Computed values

cubic boron monoarsenide (space group F-43m), Niᵢ; HSE (remark: a lower state may be missing; this method missed its lab check on levels); full width at half maximum of the emission band at room temperature for electron capture at charge +1 0.19 eV
amorphous SiO₂ with a methylated surface, used as a model of SiOCH, having 2.8 Si-CH₃ and 1.4 OH per square nanometer, reaction C-H* + RuO4 → C-(RuO4·H)* at a full inhibitor layer of butylphosphonic acid (bound by BuPO3H2 + OH* → PC4H10O3* + H2O; 0.7 per nm²), surface cell area 1.45 nm², p = 10 Pa; transition-state theory on r²SCAN+rVV10 (remark: not checked against measurements; one patch of a glass that a learned potential made; the slab may have a lower form; with estimated vibrations); log10 of the site-normalised net rate (s⁻¹) at 150 °C, parallel reactions not considered -9.6; log10 of the site-normalised net rate (s⁻¹) at 250 °C, parallel reactions not considered -7.7; log10 of the site-normalised net rate (s⁻¹) at 350 °C, parallel reactions not considered -6.7
RuAl (ruthenium monoaluminide) (space group Pm-3m), Sᵢ, energetically preferred site, S with 2 Al and 4 Ru neighbors; r²SCAN (remark: rough, from a coarse k-mesh); relaxation volume ΔV_rel 20.5 Å³
the reaction NHNH* → NHN* + H* on Ru(10-15); non-spin-polarized r²SCAN+rVV10//rev-vdW-DF2 (remark: the same calculation in rev-vdW-DF2 missed its lab check; these minima needn't be the lowest); E_TS − E_min, with min the local minimum just before the transition state 1.038 eV; E_TS − E(local minimum just after the TS) 0.796 eV
amorphous In-Ga oxide (In:Ga = 2:1), O atom (bonded to 3 In and 1 Ga at 1.88 to 2.35 Å) (the higher in coupling of 2 such), defect-free, quenched sample 2; HSE06 on r²SCAN geometries (remark: such values missed their lab check; a learned potential made the glass); ¹⁷O quadrupolar coupling constant C_Q 3.44 MHz
alpha-aluminum(III) oxide (space group R-3c), S_O, spin magnetic moments of 1 and 0 μB in charge states +1 and 0, respectively; HSE (remark: one charge is never the lowest (negative U); such values missed their lab check); E_rel (q = +1, from the q = 0 geometry) 1.13 eV; S (q = +1, from the q = 0 geometry) 16; ħΩ (charge +1, +1/0 configuration coordinate) 61 meV; E_rel (q = 0, from the q = +1 geometry) 1.24 eV; S (q = 0, from the q = +1 geometry) 16; ħΩ (charge 0, +1/0 configuration coordinate) 67 meV
initially bare amorphous InGaZnO₄ surface at an adsorbed HF coverage of 7.7 nm⁻², in-plane supercell area: 1.16 nm2; r²SCAN+rVV10 (remark: a rebuilt layer, which a real surface needn't reach; from a provisional projection; one patch of a glass that a learned potential made); mean O–Zn back-bond ICOHP on the unmodified surface (bonds that stay intact, surface O later lifted and bonded to 2 added H) -2.26 eV; average ICOHP of the intact O–Zn back bonds after modification for a lifted surface O atom bonded to 2 added H -1.50 eV
hexagonal wurtzite AlN with a cation-site Zn fraction of 4.17% and an anion-site O fraction of 4.17%, zero stress, one Al₄₆Zn₂N₄₆O₂ special quasirandom structure (SQS); LDA; longitudinal bulk acoustic wave velocity along the c axis, open circuit 10.70 km/s
the reaction CH3C(N)NCH2O* → CH3C(N)NCHO* + H* on Cu(111); harmonic transition-state theory on optB88-vdW//rev-vdW-DF2 (remark: the same calculation in rev-vdW-DF2 missed its lab check on barriers); log10(k_1/s⁻¹), forward step, T = 200 °C 6.2; log10(k_1/s⁻¹), forward step, T = 300 °C 7.4; log10(k_1/s⁻¹), forward step, T = 400 °C 8.3; log10 of the site-normalized backward rate constant in s⁻¹ at unit coverages, 300 °C 2.7
amorphous In-Ga-Zn-O (In:Ga:Zn = 2:1:1), O atom (neighbours Zn at 2.01 Å (which has 4 O), In at 2.17 Å (5 O), In at 2.19 Å (5 O), In at 2.42 Å (5 O); 2.49 Å from the defect) at an O vacancy holding two H (charge 0; as two H on metals; the missing O was bonded to 2 In and 2 Zn; nearest metals Zn at 2.0 Å, In at 2.1 Å, In at 2.2 Å, Zn at 2.5 Å and Zn at 3.4 Å); LAK ΔSCF on r²SCAN geometries (remark: not checked against measurements; a learned potential made the glass); core-electron binding energy shift ΔCEBE of O 1s from the O mean in the defect-free film -0.23 eV
gaseous AlF(OH)⁻, singlet, anion of: fluoro(hydroxo)aluminium; ωB97X-D3(BJ); Hirshfeld charge on Al -0.20 e; Hirshfeld charge on F -0.41 e; q_Hirshfeld(OH) -0.40 e
silicon vacancy on the silicon-terminated (211) face of Ta₂Si in the CuAl₂ structure, surface atoms displaced to the lowest-energy structure found in the as-cut cell; GGA-PBEsol (remark: not checked against measurements; this form of the face wouldn't be stable in equilibrium); effective energy of formation at 300 °C with respect to the bulk stoichiometric crystal 0.18 eV
breakup of the loosely bound anionic complex HOCl⁻ into free H⁻ and neutral ClO in vacuum; ωB97M-V//ωB97X-D3(BJ) (remark: not checked against measurements); dissociation energy at 0 K 5.18 eV
gaseous IrCl(PF3)⁻, doublet, anion of: chloro(trifluorophosphine)iridium; ωB97X-D3(BJ); Ir–Cl distance 2.333 angstrom; Ir–P distance 2.060 angstrom; chlorine–iridium–phosphorus angle 179 degrees
monoclinic hafnium(IV) oxide, Ca_Hf, -2 charge state, 1 × 10²⁰ defects per cm³, at 300 K within the relaxation time approximation, excluding scattering by free carriers; HSE06 (partly with r²SCAN force constants) + T-matrix and Boltzmann transport (remark: the same calculation in r2SCAN missed its lab check on dopants that give free carriers; the defect's scattering is probably a little low; the host's anharmonic force constants fit less well than usual); frequency up to which the spectral thermal conductivity integrates to 50% of κ_lat 2.2 THz; mean free path below which phonons carry 50% of the heat 43 nm
anatase cell of 8 TiO₂ units in which magnesium replaces 1 of the titanium atoms and fluorine replaces 2 of the oxygen atoms, lowest-energy configuration found, zero stress, space group Cm, ideal anatase axes with a ≤ b; r²SCAN+rVV10 (remark: not checked against measurements); a-axis lattice constant 3.769 angstrom; b-axis lattice constant 3.841 angstrom; lattice parameter c 9.507 angstrom; volume per f.u. 34.40 Å³
gas-phase EI fragmentation pathway SiH₂(PH₃) + e⁻ → [SiH₂]⁺ + PH₃ + 2e⁻; ωB97M-V//ωB97X-D3(BJ) (remark: not checked against measurements); minimum energy thermochemically required for the reaction at 0 K 9.97 eV
gas-phase reaction MoOF4 + SiF(OH)(OSiH3)2 → MoO(OSiF(OSiH3)2)F3 + HF, second reactant: a molecular model of a silanol beside a fluoride; surface modeled: silica; ωB97M-V//ωB97X-D3(BJ) (ωB97X-V for some structures); quantum tunnelling correction factor at 100 °C from the Eckart model for the highest transition state 1.4; quantum tunnelling correction factor at 200 °C from the Eckart model for the highest transition state 1.2; quantum tunnelling correction factor at 300 °C from the Eckart model for the highest transition state 1.2; quantum tunnelling correction factor at 400 °C from the Eckart model for the highest transition state 1.1
pristine Ir(111), N atom (in C6H18HfN3; bonded to 2 C and Hf) of the adsorbed product of the step Hf(NMe2)4 → Hf(NMe2)3* + NMe2*, θ = 0.98 nm⁻²; PBEsol ΔSCF on r²SCAN+rVV10 geometries (remark: not checked against measurements; the product may have lower forms; the hole is probably overscreened in this small cell); BE(N 1s) + Φ(adsorbate-free surface) − BE(N 1s, N bonded to 2 C and Hf in Hf(NMe2)4 gas) 0.64 eV
TiN(111), with a full layer of O in the places of the next N, and H on one O in three, HfCl4 adsorbed on a full inhibitor layer of trimethoxy(propyl)silane (bound by Si(nPr)(OMe)3 + H* → SiC5H13O2* + CH4O; 1.8 per nm²), less one molecule per cell,, 1.62 nm² cell, gas at 10 Pa; transition-state theory on optB88-vdW//r²SCAN+rVV10 (remark: not checked against measurements; with estimated vibrations); log₁₀ of the equilibrium fractional surface coverage of the undissociated molecule at 250 °C, reactions excluded 0.0
amorphous Si₃N₄ with 4.3 NH₂ and 4.3 NH per 100 Å² of surface, reaction [C4H10N]H* + HfCp(NMe2)3 → [C4H10N]Hf(C5H5)(NMe2)2* + HNMe2 (HfCp(NMe2)3 = (cyclopentadienyl)tris(dimethylamido)hafnium) at a full inhibitor layer of butylamine (bound by BuNH2 → C4H11N*; 1.7 per nm²), less one molecule per cell,, surface cell area 1.16 nm², p = 10 Pa; transition-state theory on HSE06-D3(BJ)//r²SCAN+rVV10 (remark: not checked against measurements; its edge-sharing tetrahedra may be unusually reactive; one patch of a glass that a learned potential made; the slab has a lower form; with estimated vibrations); activation energy of the reaction from the adsorbed state, from the local Arrhenius slope at 250 °C 0.66 eV; log10 of the forward rate constant from the adsorbed state (s⁻¹) at 250 °C 5.4; log10(k_rev/s⁻¹) at 250 °C 12.5; log10 of the reactive sticking probability at 250 °C -2.6
Mo(PhEt) adsorbed on Mo(111), PhEt: ethylbenzene; rev-vdW-DF2 (remark: this method missed its lab check); formation energy relative to Mo(s), CH₄(g) and H₂(g) 5.14 eV
SiO₂ on biaxially strained Si₀.₇₅Ge₀.₂₅(110) (in-plane lattice constant of Si), Si dangling bond (backed by three Si, a centre of the Pb family) with added H near the interface, at a depth of 0.8 Å in the Si₀.₇₅Ge₀.₂₅ from interface 2; HSE (remark: one site in one model; a lower structure may be missing; this method missed its lab check); detachment energy of hydrogen as a free atom, with the charge state staying at 0 3.35 eV; energy released on binding a free H atom when E_F lies at the top of the Si₀.₇₅Ge₀.₂₅ valence band 3.35 eV; energy released on binding a free H atom with the Fermi level in the middle of the Si₀.₇₅Ge₀.₂₅ band gap 3.35 eV; energy gain on capture of a neutral H atom from vacuum (Fermi level at the Si₀.₇₅Ge₀.₂₅ conduction-band minimum, positive if exothermic) 3.31 eV
GaN (P63mc) with Cd on 6.25% of the Ga sites (2.7×10²¹ cm⁻³), periodic array of neutral dopants, at the undoped r2SCAN lattice, no spin-orbit coupling; r²SCAN (remark: not checked against measurements; its carriers are neither clearly free nor bound); dopant-induced CB edge shift (host-core reference) 0.023 eV; spectral weight P_Km(k) of the conduction band edge state 99 %; CBM weight on Cd 3.0 %; exchange splitting of the conduction band minimum (minority minus majority spin) 0.048 eV
4H-SiC (space group P63mc), Ga on C's site, 4H polytype, hexagonal (h) C site, charge +2, 3 unpaired electrons, no free-carrier scattering, 1e20 defects/cm³; r²SCAN + T-matrix and Boltzmann transport (remark: this method missed its lab check on dopants that give free carriers; the defect's scattering is probably a little low; leaves out scattering by the defect's spin or reorientation); mean phonon-defect scattering rate τ⁻¹ at a frequency of 2 THz 0.84 ns⁻¹; mean phonon-defect scattering rate τ⁻¹ at a frequency of 3 THz 9.8 ns⁻¹; mean phonon-defect scattering rate τ⁻¹ at a frequency of 4 THz 420 ns⁻¹; mean phonon-defect scattering rate τ⁻¹ at a frequency of 6 THz 59 ns⁻¹; mean phonon-defect scattering rate τ⁻¹ at a frequency of 8 THz 110 ns⁻¹; mean phonon-defect scattering rate τ⁻¹ at a frequency of 12 THz 120 ns⁻¹
slab model of the monoclinic ZrO₂ (-111) surface (P21/c, free-standing, 5 cation layers), with 1 adsorbed NH₃ per face in a 44 Å² surface unit cell; PBEsol on r²SCAN+rVV10 geometries (remark: not checked against measurements); specific surface energy (mean of both faces, relative to the crystal and free NH3 at 0 K) 0.68 J/m^2; relative energy (references: bulk monoclinic P21/c and free NH₃, 0 K) 188.5 meV per cation; reaction energy per NH₃ taken up by the bare film (negative if exothermic) -1.113 eV
amorphous In-Zn-O with In:Zn = 1:2, O atom (of a hydroxyl; neighbours Zn at 2.05 Å (which has 4 O), Zn at 2.23 Å (4 O), In at 2.29 Å (6 O), Zn at 2.44 Å (5 O); H at 0.972 Å; 0.97 Å from the defect) at interstitial H (charge +1; as a hydroxyl; nearest metals Zn at 2.4 Å, Zn at 2.6 Å, Zn at 2.6 Å, In at 2.7 Å and Zn at 2.8 Å); r²SCAN (remark: not checked against measurements; a learned potential made the glass; without the cell's charged background, about 0.2 eV higher per unit of positive charge; with the core hole its sign may differ); O 1s XPS binding energy shift (initial-state approximation) referenced to the mean of all O sites in the defect-free film 1.30 eV; initial-state ΔBE(O 1s) vs. the same atom without the defect 1.63 eV
gaseous CoCp2, name: bis(cyclopentadienyl)cobalt; PBE0-D3(BJ)//ωB97X-D3(BJ) (remark: the double hybrid and the other functionals disagree; a ground state's spin is unsure); VIE 5.68 eV; adiabatic ionization energy (AIE) 5.49 eV
m-phase ZrO₂(010) film between TiN(001) contacts with 5.5 added oxygen atoms per square nanometer, O atom (bonded to 1 Ti at 1.93 Å and 2 Zr at 2.04 to 2.17 Å; 1.9 Å into the monoclinic ZrO2(010) from the electrode's outer plane) in a stack; r²SCAN ΔSCF (remark: atoms' shifts narrowly missed their lab check; one small model of the interface; the shift's zero is unsure by a few tenths of an eV); O 1s binding energy shift relative to the average in monoclinic ZrO₂(010) at 3 to 5.5 Å from the metal -0.43 eV
YSi (yttrium monosilicide) (space group Cmcm), Si–vacancy pair on the Y sublattice; r²SCAN (remark: not checked against measurements; a lower path may exist); activation volume of migration along the c axis 5.0 Å³; Vineyard attempt frequency along c 15 THz; unstable-mode frequency (magnitude) at the saddle point for diffusion along [001] 1.5 THz
the aqueous cleavage of the Si-O bond of Si(OH)2-O in the ring Si(OH)2O(Si(OH)2O)3 (a cluster model of SiO2) by acid hydrolysis with H3O⁺, 3 further explicit waters, etchant at 1 mol/L, associative path; LC-ωPBE-D3(BJ)/SMD//B3LYP-D4 (remark: this method missed its lab check; the change with temperature is unreliable; probably too high, as the hydronium must stay beside the bond); log10 k (Eyring, per bond, k in s⁻¹, 80 °C, 1 M etchant) -2.0; log10 k (Eyring, per bond, k in s⁻¹, 160 °C, 1 M etchant) -1.3
Mo3Al (space group Pm-3n), free-standing 0.68 nm thick (100) film, 5 atomic layers, both faces Al/Mo-terminated; r²SCAN (remark: magnetic here, unlike the bulk, perhaps spuriously; functionals differ widely on its moments); density of states at the Fermi level 0.616 states/(eV atom)